DFT results

formula	space group	system	theory	remark	result
Nb2Co7	Fmmm	(010) surface, ending in Nb2Co over 2 Co	DFT (r2SCAN)	-	work function 4.28 eV
monoclinic PbGe(PO$_{4}$)$_{2}$	#15	(111) face, top layer 2 O, then Pb	DFT (r2SCAN)	-	surface energy γ 0.71 J/m2
cubic ordered AlSb$_{0.75}$As$_{0.25}$	#215	(210) face, top layer Al, then SbAs, from the bulk band edges	r2SCAN+rVV10	-	conduction band minimum below the vacuum level 3.84 eV
IrAl1.5Mg1.5	P63/mmc	random alloy	DFT (r2SCAN)	-	mean atomic volume 16.8 Å³ per atom
anatase (TiO$_{2}$)	-	complex of a substitutional Mg impurity at the Ti site and a substitutional Y impurity at the Ti site	hybrid DFT (HSE06)	-	binding energy of the complex for E$_{F}$ = E$_{v}$ + E$_{g}$/2 (positive = bound) -0.16 eV; binding energy of the complex for n-type limit, E$_{F}$ = E$_{c}$ (positive = bound) -0.16 eV
tetragonal ErBi$_{2}$O$_{4}$Cl	#123	missing Bi atom	hybrid DFT (HSE06)	4f levels left out	(0/−3) charge transition level above the VBM 1.19 eV; (0/−3) charge transition level below the CBM 1.26 eV
BeO	P63mc	Ar migration by the interstitial mechanism, wurtzite, charge 0	hybrid DFT (HSE06)	-	3D migration barrier 1.26 eV
potassium hexachlororuthenate(IV)	C2/m	(11-1) surface, KCl2 termination above Cl, from the bulk band edges	r2SCAN+rVV10	-	conduction band minimum below the vacuum level 5.54 eV
hexagonal Y$_{5}$Sb$_{3}$	#193	(0001) face, top layer Y$_{3}$Sb$_{3}$, then 2 Y	r2SCAN+rVV10	-	work function 3.57 eV
Ta3S2	Aem2	-	DFT (r2SCAN)	-	electronic density of states N(E$_{F}$) with SO coupling 0.07 per eV per atom; cohesive energy with SOC 6.56 eV atom⁻¹
TlCuHfS3	Cmcm	(021) surface, ending in Cu over S, from the bulk band edges	DFT (r2SCAN)	-	conduction band minimum below the vacuum level 3.57 eV
AgCuIn2S4	I-4	neutral Cu vacancy, Cu-rich	DFT (r2SCAN)	-	E$_{f}$ (unrelaxed) 0.95 eV